Calculated properties

Ca2GaNi (R3m, No. 160) by r²SCAN → plasma frequency ω_p 4.5 eV, RMS Fermi speed 0.51 ×10⁶ m/s, Allen–Dynes logarithmically averaged phonon energy 8.3 meV, ħω̄_2 13 meV, EPC constant λ × second moment of the phonon energy ⟨ω²⟩ 100 meV², phonon energy at 50% of the integrated e-ph coupling strength λ 8.8 meV
Sr6Bi2O11 (P1) by r²SCAN → mean atomic volume 16.3 Å³ per atom
BiMgO2F (P4mm), at 600 K by r2SCAN+rVV10 → cubic-to-harmonic force ratio in percent at classical thermal displacements 21, percentage of the inverse lifetime of heat-carrying phonons due to four-phonon collisions 25, off-diagonal contribution to lattice thermal conductivity in percent 11
F6TiZr (R-3m, No. 166) by r2SCAN+U and HSE06 → high-frequency relative permittivity 2.43, ionic dielectric constant 2.59, index of refraction 1.56, birefringence 0.015, normal-incidence reflectance below the band gap 0.048, high-frequency polarizability α_∞ 10.9 Å³ per formula unit
BCs3P2 (C2/c, No. 15), p-type conduction by HSE06+SOC → 900 K Seebeck coefficient when doped to 1e+18 carriers per cubic centimeter 813 μV/K, 900 K Seebeck coefficient when doped to 1e+19 carriers per cubic centimeter 614 μV/K, 900 K Seebeck coefficient when doped to 1e+20 carriers per cubic centimeter 416 μV/K, 900 K Seebeck coefficient when doped to 1e+21 carriers per cubic centimeter 218 μV/K
AuCaSn (Imm2, No. 44) by PBEsol+SOC → Drude plasma frequency in the a direction 3.4 eV, b-axis plasma energy 3.7 eV, plasma energy along the c axis 3.2 eV
Ba2La2NiW2O12 (R-3m) by HSE06 → high-frequency relative permittivity 4.45, index of refraction 2.11, birefringence 0.087, normal-incidence reflectance below the band gap 0.127, high-frequency polarizability α_∞ 32.3 Å³ per formula unit
Ir4O15Sr7 (P2_1, No. 4) by r²SCAN → energy above the hull (EAH) 0.0 meV per atom, E_coh per atom 5.35 eV atom⁻¹, ρ 7.45 g/cm³, energy of formation including the spin-orbit interaction -2.149 eV atom⁻¹